Computed values

formula  case  method  remark  result
clean Cu(100)  B atom (bonded to 3 Cl, and to 2 Cu of the surface) of intact adsorbed BCl3, at a coverage of 0.99/nm²  r²SCAN+rVV10  -  shortest B-Cl bond distance 1.85 Å; longest B-Cl bond distance 1.92 Å; adsorbate–surface B–Cu bond length 2.17 Å; z coordinate relative to the highest non-hydrogen atom of the slab without adsorbate 1.8 Å
AlH2(CH3) on the Al/Cu-terminated (101) facet of the θ phase of CuAl2  -  r²SCAN+rVV10//rev-vdW-DF2  the same calculation in rev-vdW-DF2 missed its lab check on binding energies  Gibbs free energy change on adsorption (harmonic) at 200 °C and 10 Pa -0.53 eV; Gibbs free energy change on adsorption (harmonic) at 300 °C and 10 Pa -0.27 eV; Gibbs free energy change on adsorption (harmonic) at 400 °C and 10 Pa -0.01 eV